Computed values

formula, symmetry, case, theory, remark, result
clean Mo(110) surface, -, "band of the antisymmetric Mo-O stretch of O bonded to C and three Mo (one mode per cell) at the reacting site before the step OMe* → H2C=O* + H* (earlier: OMe is adsorbed alone), 1.1 nm² surface cell", GGA-PBEsol, not checked against measurements, infrared intensity per cell for polarization perpendicular to the surface 0.0 km/mol
polar orthorhombic (Pca21) Hf0.5Zr0.5O2 with Be on 3.12% of the cation sites and compensating vacancies on 1.56% of the O sites, -, "(001) film at -2% biaxial strain, one quasi-random Zr16Hf15BeO63 cell, uniform polarization reversal with oxygen crossing the cation planes, through Pbcm", r2SCAN+rVV10, -, cell volume per cation at the saddle point 32.34 Å3; calculated band gap (at the transition state) 4.05 eV
β-gallia, -, "Zn_Ga-Zr_Ga complex, charge 0, on the Ga site with 6 O at 1.94 to 2.07 Å, atom: Zr with 6 O at 1.97 to 2.23 Å, part of the defect", PBEsol ΔSCF on r2SCAN geometries, "such values missed their lab check, which had only other elements", Zr 3d BE shift referenced to the zirconium-on-gallium defect with charge +1 -0.55 eV
RuSi, Pm-3m, Ar trapped at a vacancy of Si, PBEsol on rescaled r2SCAN geometries, "not checked against measurements; the small cell strains the interstitial, raising its energy", common logarithm of the vacancy content per matrix atom that puts half of the Ar in Ar–vacancy complexes at 100 °C -90.3; common logarithm of the vacancy content per matrix atom that puts half of the Ar in Ar–vacancy complexes at 400 °C -49.6; common logarithm of the vacancy content per matrix atom that puts half of the Ar in Ar–vacancy complexes at 800 °C -30.7
rhombohedral yttrium oxide fluoride, R-3m, Rh_Y center, DD-RSH-CAM, this charge state isn't settled, "d_min(Rh–O), q = +4 1.86 Å; displacement of Rh from the lattice site in charge state +4 0.61 Å"
"In-Ga-Zn oxide (amorphous, 1:4:1 metal atomic ratio)", -, "O atom (bonded to 2 Ga; to 3 Ga without the defect; 2.44 Å from the defect) at an O vacancy holding one H (charge -1; as H on metal; the missing O was bonded to 3 Ga and 1 Zn; nearest metals Ga at 1.5 Å, Ga at 1.8 Å, Zn at 2.2 Å, Ga at 2.4 Å and Zn at 3.4 Å)", r2SCAN meta-GGA, "such values missed their lab check; a learned potential made the glass; it may ionize in a larger cell; metals trap two of the electrons, and in HSE06 such forms are almost never as stable as charge +1", ¹⁷O quadrupole coupling constant (C_Q) -6.62 MHz; asymmetry parameter of the nuclear quadrupole interaction 0.56
a 5-atom Sb cluster on α-cristobalite SiO2(101) with 2.4 OSiMe3 and 2.4 OH per nm², -, unreacted with the surface, GGA-PBEsol, the same calculation in r2SCAN+rVV10 missed its lab check; may include a change of the surface itself; an atom lies within the surface; the flat form isn't level, energy of the heaped or upright form relative to the flat-lying form -1.19 eV
product complex of the gas-phase ligand exchange Rh(acac)(cod) + Al(CH3)2Cl → Rh(cod)Cl + Al(acac)(CH3)2, -, "singlet; acac: acetylacetonate, cod: 1,5-cyclooctadiene", ωB97X-D3(BJ), -, "ΔS(298 K, 1 bar) relative to separated reactants -205.0 J/(mol K); Rh–Al bond length (additional bond between the reactants) 2.53 Å; Mayer bond order of the additional Rh–Al bond between the two reactants 0.35; Rh–C bond length (additional bond between the reactants) 2.12 Å; Mayer bond order of the additional Rh–C bond between the two reactants 0.74; Σq_Hirshfeld (atoms of reactant 1) 0.18 e"
a-Al2O3-coated a-SiO2, -, O atom (bonded to 3 Al at 1.78 to 1.80 Å; 2.3 Å from the defect's centre; 2.8 Å into the amorphous Al2O3 from the interface) at an O vacancy (charge +1; spin moment 1 μB; 2.6 Å into the amorphous Al2O3 from the interface) in a stack, PBEsol ΔSCF on HSE06 geometries, atoms' shifts narrowly missed their lab check; one small model of the interface; not converged with the cell's size, initial-state contribution to the O 1s core-level shift relative to the same atom without the defect 0.92 eV
m-hafnium dioxide, -, "Al_Hf-Ta_Hf complex, charge -1, spin 1/2, about C1 symmetry, nucleus: O with 1 Ta at 2.03 Å and 2 Hf at 2.08 to 2.09 Å, 2.03 Å from the atom with the most spin", r2SCAN on HSE06 geometries, -, ¹⁷O quadrupole coupling constant 2.49 MHz; atomic spin population (Voronoi partitioning) 0.046 electrons
boron nitride, F-43m, "O_N-V_B complex, charge -1, spin 1/2, about Cs symmetry, nucleus: N with 3 B at 1.47 to 1.49 Å, 2.74 Å from the atom with the most spin, mean of 2 alike", HSE06 hybrid DFT, -, a_iso(¹⁴N) 11.9 MHz; nitrogen-14 anisotropic hyperfine parameter (A∥ − a)/2 5.22 MHz; ¹⁴N nuclear quadrupole coupling constant -2.53 MHz; nuclear quadrupole coupling asymmetry η 0.05; atomic spin population (Voronoi partitioning) 0.092 electrons; l = 0 projected spin population in the atom's PAW sphere 0.005 electrons
beta-trisilicon tetranitride, -, "Ge_Si-P_Si complex, charge 0, spin 1/2, about C1 symmetry, nucleus: Si with 4 N at 1.74 Å, 4.52 Å from the atom with the most spin", DD-PBE0 on HSE06 geometries, this charge is never the stable one; the isotropic part lacks core polarization, ²⁹Si isotropic hyperfine coupling constant -16.3 MHz; ²⁹Si anisotropic HFCC A_aniso (A∥ = A_iso + 2A_aniso) -0.95 MHz
amorphous In-Ga-Zn oxide (In:Ga:Zn = 1:3:6), -, "Zn atom (bonded to 4 O; 3.46 Å from the defect) at interstitial H (charge -1; as a hydroxyl; nearest metals Ga at 2.3 Å, Zn at 2.3 Å, Zn at 2.6 Å, Zn at 2.7 Å and Zn at 2.8 Å)", r2SCAN meta-GGA, "such values missed their lab check; a learned potential made the glass; metals trap two of the electrons, and in HSE06 such forms are almost never as stable as charge +1; the sign means little, as η is near 1", ⁶⁷Zn quadrupolar coupling constant C_Q 17.9 MHz; asymmetry parameter of the nuclear quadrupole interaction 0.94
gallium(III) phosphide, -, "Si_Ga-H_i complex, charge 0, atom: Si with 1 H at 1.54 Å and 4 P at 2.28 to 2.61 Å, part of the defect", PBEsol ΔSCF on r2SCAN geometries, such values missed their lab check; one k-point can split like atoms by about 0.3 eV; the frozen core may make Si's shifts 10 to 20% too large, Si 2p BE shift referenced to the silicon-on-gallium defect with charge +1 -0.81 eV
clean Cu(111) surface, -, "surface Cu atom (bonded to 9 Cu, and to N of the adsorbate; 0.1 Å above the adsorbate-free surface's top heavy atom; one of 2 alike) beside the adsorbed product of the step NH3 → NH2* + H* (NH3 dissociates at a bond to H), 1.14 nm⁻² coverage", r2SCAN on r2SCAN+rVV10 geometries, the product may have lower forms, "atoms-in-molecules (AIM) charge on Cu in the ground state 0.20 e; net Bader charge of the core-ionized copper atom, core-hole charge included 0.69 e"
rutile TiO2 with 1 Zn for Ti and 2 F for O in 16 formula units, -, "lowest arrangement found, stress-free, space group Cm, the ideal rutile cell's axes a ≤ b, single domain at 0 K and fixed strain", GGA-PBEsol, "the same calculation in r2SCAN+rVV10 missed its lab check; functionals disagree on whether it's polar; seems to include a switch that may be irreversible; the cell is polar, so this may be a frozen ferroelectric's response; undoped rutile TiO2 comes out much too soft", ΔD/(ε0 ΔE) along c between E = ±1 MV/cm 296; P(1 MV/cm) − P(0) along c in the stiffer sense 18.01 μC/cm2; electrostatic energy density stored under a c-axis field of 1 MV/cm in the stiffer sense 7.70 J/cm³; dielectric polarization induced by a c-axis bias of 1 MV/cm of the softer polarity 34.25 μC/cm2; volumetric energy density stored on charging to 1 MV/cm along c with the softer bias polarity 7.70 J/cm³